Simulation summary

With r2SCAN, we obtain for a defect pair of Zr replacing Hf and a N interstitial (Zr(Hf)–N(i)) in monoclinic hafnium(IV) oxide (net charge +3 e) (remark: such values missed their lab check) an initial-state O 1s core-level binding energy shift relative to the pristine crystal for an atom 2.3 Å from the defect center of 0.39 eV, an initial-state O 1s core-level binding energy shift relative to the pristine crystal for an atom 3.3 Å from the defect center of 1.13 eV, an initial-state O 1s core-level binding energy shift relative to the pristine crystal for an atom 3.4 Å from the defect center of 1.02 eV and an initial-state O 1s core-level binding energy shift relative to the pristine crystal for an atom 3.7 Å from the defect center of 0.56 eV.